First-principles data

P-doped SiGe (F-43m, 3.7×10²⁰ cm⁻³, 1.56% of Ge sites substituted) (ordered alloy supercell, periodic charge-neutral doping, pristine r2SCAN lattice constants, SOC not included) was studied in HSE06 on r²SCAN geometries (remark: not checked against measurements), where its Fermi level above the conduction band edge equals 0.147 eV.

Within r²SCAN+rVV10, the reaction Si-O + H2O → Si-OH + H-O of one molecule with one Si-O bond in amorphous SiOCN containing 11 atomic percent hydrogen (modeled as Si₄₀O₄₀N₁₈C₁₀H₁₄) (for cleavage of one typical 1.63 Å bond between the Si under attack (bound to 2 O, 1 N, 1 C) and the departing O (bound to 2 Si, bond angle 126°)) (remark: the glass is a bond-switching model) is found to have a zero-point correction to the energy of the molecule beside the bond before it reacts (relative to the free gas and the empty glass) of 0.09 eV.

*CH₃C(O)NCH₂ → *CH₃C(O)NCH + *H over Ru(0001) was studied in harmonic transition-state theory on optB88-vdW//rev-vdW-DF2 (remark: the same calculation in rev-vdW-DF2 missed its lab check on barriers), where its log10 of the forward rate constant in s⁻¹ (200 °C) equals 8.2, its log10 of the forward rate constant in s⁻¹ (300 °C) equals 9.1, its log10 of the forward rate constant in s⁻¹ (400 °C) equals 9.7, its log10 of the backward rate constant in s⁻¹ (300 °C, per site at unit coverages) equals 8.5 and its log10 of the reaction probability per collision from the gas (300 °C) equals 0.0.

Within a mean-field microkinetic model on rev-vdW-DF2 (worse than guessing on published processes), thermal (plasma-free) ALD of Rh on Rh(211), Rh(acac)(CO)₂ + HCOOH chemistry (doses: 10 Pa for 2 s then 100 Pa for 10 s, with 5 s purges, acac: acetylacetonate) (remark: this model missed its lab check; every site acts as a step edge in the model; the precursor already loosens a ligand as it lands; the model has no sink for the precursor's carbon, so any that stays limits growth; the precursor may go on decomposing, so the real window may end far lower; the film may be impure) is found to have a lowest temperature of the ALD window (scanned from 50 to 400 °C) of 325 °C.

Si–O bond scission by HF(aq) at SiF₂-O in the SiF₂O(SiH₂O)₂ ring model of strained SiO₂ (3 additional explicit water molecules, 1 M etchant, associative mechanism) was studied in PBE0-D3(BJ)/SMD//B3LYP-D4 (remark: this method missed its lab check), where its Gibbs energy of the reactant complex relative to the separated reactants (25 °C) equals 23.8 kJ/mol, its Gibbs energy of the first transition state relative to the separated reactants (Si-F forms and 2 H transfers, 25 °C) equals 45.2 kJ/mol, its Gibbs energy of the intermediate relative to the separated reactants (adduct, 25 °C) equals 28.0 kJ/mol, its Gibbs energy of the second transition state relative to the separated reactants (Si-O breaks and H transfer, 25 °C) equals 38.7 kJ/mol and its Gibbs energy of the product complex relative to the separated reactants (25 °C) equals 11.8 kJ/mol.

Within HSE06, Y-doped polar orthorhombic HfO₂ (Pca2₁) with Y on 12.5% of cation sites and charge-compensating vacancies on 3.12% of O sites (zero external stress, one Hf₂₈Y₄O₆₂ SQS supercell, one domain, index 1 for the long axis and 3 for the polar axis, pointing along P relative to fluorite) (remark: not checked against measurements) is found to have an elastic constant C11 of 328 GPa, an elastic constant C22 of 390 GPa, an elastic constant C33 of 393 GPa, an elastic constant C23 of 130 GPa, an elastic constant C13 of 102 GPa and an elastic constant C12 of 136 GPa.

Within HSE06-D3//r²SCAN+rVV10, XeF₂/a-SiO₂ (dried surface, strained exposed Si, 1.4 free OH nm⁻²) (coverage 0.69 per nm², reacted: split into XeF (on O) and F (on Si), 1 Xe-F bond opened) (remark: the same calculation in r2SCAN+rVV10 missed its lab check; one small patch, and a learned potential made the glass; the surface is metastable, as it has a lower form; other products may be lower) is found to have a reactive adsorption energy from the gas (negative if exothermic) of -3.42 eV.

Within B3LYP-D4/C-PCM, the intermediate in the aqueous oxidation of the Si-Si bond of SiF3-SiH3 (a cluster model of silicon) by peracetic acid (3 further explicit waters, etchant at 1 mol/L, multistep oxidation; at this point: adduct) is found to have a Si-Si distance (bond to the leaving group) of 2.358 Å, a Si-O distance (new bond) of 1.808 Å and an angle between the new bond and the bond to the leaving group of 87 degrees.

Within ωB97M-V//ωB97X-D3(BJ), ReF₃ → ReF₂ + F (gas phase) (remark: not checked against measurements) is found to have a bond dissociation energy at 0 K of 4.82 eV.

Within RPBE + transition-state theory with r²SCAN vibrations, Si on Ru's site paired with one Ru vacancy in Ru2Si (space group Pnma) (remark: the same calculation in r2SCAN missed its lab check on diffusion in compounds; a lower path may exist) is found to have a log10 of the defect's own diffusion coefficient in cm²/s at 300 °C (along c) of -14.2.

Within HSE06 on r²SCAN geometries, an O atom (bonded to 2 In and 1 Ga; 3.38 Å from the defect) at an O vacancy holding one H (charge -1; as H on metal; the missing O was bonded to 1 In, 1 Ga and 1 Zn; nearest metals In at 1.6 Å, Ga at 1.7 Å, Zn at 2.5 Å, Zn at 2.7 Å and Ga at 3.7 Å) in a-InGaZnO₄ (remark: such values missed their lab check; a learned potential made the glass; metals trap two of the electrons, and in HSE06 such forms are almost never as stable as charge +1) is found to have a quadrupole coupling C_Q of ¹⁷O of 5.97 MHz.

Within HSE06 on r²SCAN+rVV10 geometries, antipolar orthorhombic (Pbca) ZrO2 with Ba on 3.12% of the cation sites and compensating vacancies on 1.56% of the O sites (clamped to the polar phase's (111) plane at +2% biaxial strain, in its own lowest orientation, one quasi-random Zr31BaO63 cell) (remark: not checked against measurements) is found to have a calculated band gap (counting any defect levels) of 5.23 eV.